{"compound": "bond scission in adsorbed CH3NCH yielding CH3NC* + H* on the Si/Ti-terminated (131) plane of the C54 polymorph of TiSi2 (Miller indices for a < b < c)", "method": "optB88-vdW//rev-vdW-DF2", "remark": "not checked against measurements", "reaction energy relative to isolated adsorbed species, without coadsorbate interactions [eV]": 0.44}
{"compound": "hydroxylated α-Al2O3(0001), with 15.3 bridging OH per nm²", "system": "reaction O-H* + HfCl4 → O-HfCl3* + HCl (first ligand exchange), 1.37 nm² cell", "method": "transition-state theory on r2SCAN+rVV10", "remark": "this method missed its lab check on barriers", "log k (base 10, s⁻¹) referenced to the adsorbed state, T = 100 °C": 0.2, "log k (base 10, s⁻¹) referenced to the adsorbed state, T = 200 °C": 3.0, "log k (base 10, s⁻¹) referenced to the adsorbed state, T = 300 °C": 4.8, "log k (base 10, s⁻¹) referenced to the adsorbed state, T = 400 °C": 6.0}
{"compound": "single Sr atom on free-standing pristine h-BN monolayer", "system": "as adsorbed", "method": "r2SCAN+rVV10", "remark": "this method missed its lab check", "absolute out-of-plane displacement from the sheet mid-plane [Å]": 3.48}
{"compound": "SiC adsorbed on Al-terminated Al3Ta(110)", "method": "optB88-vdW//rev-vdW-DF2", "remark": "the same calculation in rev-vdW-DF2 missed its lab check", "formation energy taking CH4(g), SiH4(g) and H2(g) as reference states [eV]": 1.69}
{"compound": "adsorbate-free Mo (110) facet", "system": "Al atom (in AlCl; bonded to Cl, and to 4 Mo of the surface) of reacted AlCl3 (split into AlCl (on Mo) and 2 × Cl (on Mo)), adsorption density 0.89 nm⁻²", "method": "PBEsol ΔSCF on r2SCAN+rVV10 geometries", "remark": "its lab check passed, but had no case like this; its calibration, in a metal, may not carry over; other products may be lower", "binding energy of the Al 2p3/2 photoemission line (zero at the Fermi level, calibrated using one measured line) [eV]": 72.59}
{"compound": "substitutional Ag on the Ti site in amorphous Ti47N33O20", "system": "averaged over the different sites", "method": "RPBE on r2SCAN geometries", "remark": "not checked against measurements; a learned potential made the glass; some hops don't start from their lowest state; some hops differ from the host atom's; only 2 sites gave a value; sites were chosen for an easy hop of the host's atom", "Q − Q_self for the vacancy hop, with Ti as the self-diffusing atom (barrier difference less binding) [eV]": -0.39}
{"compound": "wurtzite GaN with Li on 2.08% of the cation sites and Ti on 4.17% of the cation sites", "system": "stress-free, one quasi-random Ga45Ti2LiN48 cell, single domain", "method": "HSE06", "remark": "the same calculation in r2SCAN+rVV10 missed its lab check", "piezoelectric charge constant d33 [pm/V]": 2.9, "piezoelectric charge constant d31 [pm/V]": -1.4, "piezoelectric charge constant d15 [pm/V]": -2.8, "effective piezoelectric coefficient d33,f of a clamped film along c [pm/V]": 2.14}
{"compound": "amorphous In-Zn mixed oxide with a molar In-to-Zn ratio of 1:5", "system": "O atom (neighbours Zn at 1.95 Å (which has 4 O), Zn at 2.04 Å (5 O), Zn at 2.05 Å (4 O), Zn at 2.11 Å (4 O); 1.92 Å from the defect) at an O vacancy (charge +2; the missing O was bonded to 4 Zn; nearest metals Zn at 1.9 Å, Zn at 2.0 Å, Zn at 2.1 Å, Zn at 2.5 Å and Zn at 2.9 Å)", "method": "r²SCAN", "remark": "not checked against measurements; a learned potential made the glass; without the cell's charged background, about 0.2 eV higher per unit of positive charge; with the core hole its sign may differ", "initial-state O 1s core-level binding energy shift relative to the O average in the defect-free film [eV]": 0.82, "initial-state O 1s core-level shift (CLS) from the same atom's binding energy in the pristine structure [eV]": 1.05}